DFT results

Ir$_{8}$Pd$_{3}$Hg$_{3}$CdGa$_{3}$Al$_{6}$ (space group Pmm2) by DFT (r2SCAN) → formation energy -0.70 eV/atom